formula & space group & case & method & migration barrier for Ni by vacancies along the easiest path, by a learned potential [eV] \\
\hline
Y2Fe2Ni15 & R-3m & ion: Ni, by: vacancy, directions: 1 & a learned potential (on structures that it relaxed and DFT didn't) & 0.96 \\